DFT results

Q: What does SevenNet-0+D3(BJ) (machine-learned potential) give for HI2MgNa [P2/m]?
A: The enthalpy of formation is -1.0 eV/atom.

Q: What does LDA give for an isolated sheet of InNbS4?
A: The electron affinity χ is 6.1 eV.

Task: estimate the PET-OMat-S (machine-learned potential) result for GeN2OSi [P2_1] ((001) in-plane biaxial strain of -2.4%).
Answer: volume 13 Å³ per atom

Task: estimate the MACE-MPA-0 (machine-learned potential) result for GeIn4O8 [C2/m].
Answer: volume 14 Å³ per atom

Q: What does PBEsol give for SiO2 [C2221] (-4.5% biaxial strain in the (100) plane, other dimensions held)?
A: The strain energy is 19.01 meV atom⁻¹ and the average in-plane stress (tensile positive) is -4.193 GPa.

Q: What does r2SCAN give for ordered Hg0.5Zn0.5Se [P6_3mc]?
A: The B0 is 56 GPa.

Q: What does PBE give for As2CaPd2 [I4/mmm]?
A: The volume is 19 Å³ per atom.

Q: What does PBEsol give for HfO8Sn2Zr [P422]?
A: The enthalpy of formation is -2.6 eV/atom.

Q: What does r2SCAN give for AsIn3P2 [I-4m2] ((100) in-plane biaxial strain of +0.8%)?
A: The calculated smallest valence-to-conduction band gap at the same k-point is 0.563 eV.

Q: What does PET-OMat-S (machine-learned potential) give for C3NbW2 [P-6m2] (P3m1-type order, 33% pairs of dissimilar atoms) (remark: without LO-TO splitting)?
A: The highest phonon wavenumber at q = 0 (without LO–TO splitting) is 723 cm-1.

Task: estimate the r2SCAN result for RuSi2 [Fm-3m].
Answer: volume 15 Å³ per atom

Q: What does PET-MAD-S 1.6+D3(BJ) (machine-learned potential) give for ordered InP0.8Sb0.2 [I-4m2] ([100] axis strained uniaxially by +2%)?
A: The volume is 27 Å³ per atom.